Ca3Pd2Au7 [#12], sodium at the calcium position (NaCa) (20-fold site), 1 in every 9 substituted / r2SCAN / density of states within about 0.4 eV of the Fermi level: 0.349 states/eV per atom
In6SnP4As2Sb [C2], close pair / CHGNet 0.3.0 (machine-learned potential) (remark: doubtful: the cell, or its vacuum, may be too small for this result) / interaction energy of the pair (negative for attraction): -0.045 eV
Sc4ZrRu5 [P4/mmm], (101) surface, 12.5 Å film / r2SCAN / mean distance to the nearest neighbour: 2.682 Å / distance between the film's outermost nuclei: 11.61 Å / shortest distance between two atoms: 2.567 Å
HCrO2 [#9], neutral hydrogen self-interstitial (H_{i}), 32-atom supercell / vdW-DF-C09 (remark: doubtful) / net spin moment of the cell: 0.392 μB / largest spin moment on one atom: 2.916 μB